Computed values

## FePtPdNi (Pmmm, No. 47), cobalt substitutional on platinum, 12.5% Co doping
DFT-LDA results
density of electronic states g(E) within roughly 0.4 eV on either side of the Fermi level: 0.961 states/eV per atom
spin polarization around the Fermi energy: -48.79 %
total magnetic moment per cell: 37.63 μB
maximum local spin moment: 3.039 μB

## TaSiC₂ (P3m1, No. 156), niobium substitutional on tantalum (site 1 of 2), +1.5% biaxial strain in the (0001) plane (indexed on the ordered cell), 1 in 8
DFT (PBEsol) results
density of electronic states g(E) within roughly 0.4 eV on either side of the Fermi level: 0.248 states/eV per atom